Computed values

According to HSE06+D3, Bi2Sb4SeTe8 (space group Cm) (+3.6% biaxial strain in the (001) plane) has a longest Sb–X distance (X = first-shell neighbor) of 3.281 angstrom and an ε<sub>zz</sub> (z normal to the (001) plane) of -4.130 %. At the DFT-r2SCAN level, In<sub>5</sub>AlP<sub>4</sub>Sb<sub>2</sub> (space group Cm) (-0.5% axial strain in the [010] direction) shows a longest Sb–X distance (X = first-shell neighbor) of 2.831 angstrom and an average strain perpendicular to the loading direction of 0.129 %. According to r²SCAN+rVV10, Pb3Sb2O8 (space group C2/m) (-3% biaxial strain in the (001) plane) has a longest Sb–X distance (X = first-shell neighbor) of 1.914 angstrom and an ε<sub>zz</sub> (z normal to the (001) plane) of 4.192 %. According to DFT-HSE06, B<sub>8</sub>P<sub>6</sub>SbAs (space group Amm2) (-2.4% axial strain in the [001] direction) has a longest Sb–X distance (X = first-shell neighbor) of 2.173 angstrom and an average strain perpendicular to the loading direction of 0.486 %.